HSE06 gives H_i near the interfaces of HfO₂ with a SiO₂ interlayer on Si(110) (upper (110) Si/SiO₂ face, interface 1, 6.5 Å into Si, bonded to 2 Si (charge +1) or 1 Si (charge -1)) (remark: one site in one model; a metastable level; this method missed its lab check) an energy of the 0/-1 charge transition level above the valence-band maximum of silicon of 0.58 eV, a CTL (0/-1) depth below the Si CBM of 0.54 eV, a (0/-1) charge transition level above the a-SiO₂ VBM of 4.14 eV, an Ec − E(0/-1), amorphous SiO₂ of 3.34 eV, a (0/-1) charge transition level above the a-HfO₂ VBM of 3.45 eV and an Ec − E(0/-1), amorphous HfO₂ of 2.10 eV.